According to DFT-r2SCAN, ZrNbGa2Al2 (C2/m) has a mean atomic volume of 17 Å³/atom.

At the r2SCAN+rVV10 level, Na3HI2 (Cmcm) (no spin) shows a mean atomic volume of 28 Å³/atom.

According to DFT-r2SCAN, MoNb2O13WZr (Pm) has a mean atomic volume of 14 Å³/atom.

According to DFT-r2SCAN, Na2ScInSe4 (sodium scandium indium selenide) (R-3m) has a mean atomic volume of 24 Å³/atom.

According to r2SCAN+rVV10, As12Nd11Se11 (Pm) has a mean atomic volume of 24 Å³/atom.

At the DFT-HSE06 level, CuTi5TaO13 (copper titanium tantalum oxide) (Cm) shows a mean atomic volume of 13 Å³/atom.

According to DFT-PBEsol, RbCa8Ga9Ta2WSi6O42 (C2) has a mean atomic volume of 12 Å³/atom.

At the r2SCAN+rVV10 level, CuAl5S8 (P-4) (no spin) shows a mean atomic volume of 20 Å³/atom.